SiGe2 [Pnnm]
functional: r2SCAN meta-GGA
DOS within ~0.2 eV of E$_F$: 0.301 states/eV per atom

K$_2$TaVO$_6$ [Fm$\bar{3}$m, No. 225]
functional: DFT (PBEsol)
remark: doubtful
directionally averaged hole effective mass (harmonic mean): 1.404 mₑ